Computed values

compound; space group; case; functional; remark; result
V5Ir; Cmmm; +3% biaxial strain in the (100) plane, other dimensions held; DFT-PBEsol; -; "DOS near E_F (about ±0.2 eV) 0.894 states/eV per atom; energy relative to the unstrained structure 35.20 meV/atom; average of the two in-plane principal stresses (tension taken as positive) 13.43 GPa"
MoSi2-type Cr2Al; -; -2% uniaxial strain along [100]; PET-MAD-S 1.6 (machine-learned potential); -; cell volume per atom 12.3 Å3/atom
tetragonal Hf2Zr2O; P4/mmm; -; DFT-PBEsol; -; lowest optical phonon frequency at Γ (imaginary shown as negative) 114.7 cm^-1
rhombohedral AuTePSe; R3m; -; DFT-PBEsol; -; cell volume per atom 26.4 Å3/atom
monoclinic Ca2BiSbO6; C2/m; on the lattice of Ba2BiSbO6; HSE06@PBE; -; calculated minimum vertical band gap 3.548 eV
CsOsF6; R-3m; -; DFT-r2SCAN; -; "mass density 4.935 g cm⁻³; average nearest-neighbor distance ⟨d_NN⟩ 2.049 angstrom; a 7.995 angstrom; cell length c 7.972 angstrom"
rhombohedral CoRhH6; R-3; -; optPBE-vdW; doubtful; electron effective mass 1.16 m0
cubic MnHg3Se4; P-43m; +0.5% biaxial strain in the (111) plane; PBEsol+DMFT; -; "largest screened d-shell local moment in the paramagnetic phase 4.496 μ_B; largest unscreened (instantaneous) d-shell local moment 4.540 μ_B"
triclinic FeCo2NiPd; P1; -; PET-OMat-S (machine-learned potential); -; E − E(P-1 order, 80% unlike pairs) 6.738 meV/atom
tetragonal La2NP; P4/nmm; -; DFT-HSE06; -; calculated minimum vertical band gap 0.428 eV
As2Te5; C2/m; -; r2SCAN+D3(BJ); -; "a 14.02 angstrom; unit-cell edge length b 4.010 angstrom; cell length c 9.470 angstrom; mass density 5.927 g cm⁻³; average nearest-neighbor distance ⟨d_NN⟩ 2.720 angstrom; lattice angle β of the conventional cell 124.0 degrees"
Ba7Y3S2; Cmmm; -; DFT-HSE06; -; DOS near E_F (about ±0.4 eV) 1.265 states/eV per atom
monoclinic ordered Zr0.5Hf0.5SeTe; P2/m; +1.5% uniaxial strain along [100]; DFT (LDA); -; cell volume per atom 26.0 Å3/atom
tetragonal MoSn4; I-42m; -; DFT-r2SCAN; -; E_f 0.20 eV/atom
hexagonal La2PtAs2; P63/mmc; -3% biaxial strain in the (0001) plane; DFT-PBEsol; -; "DOS near E_F (about ±0.2 eV) 0.345 states/eV per atom; energy relative to the unstrained structure 24.61 meV/atom; average of the two in-plane principal stresses (tension taken as positive) -5.359 GPa"
Ba4PtTeI2; P2/m; -; DFT-HSE06; doubtful: it includes the strain energy of another functional's geometry; E_f -1.54 eV/atom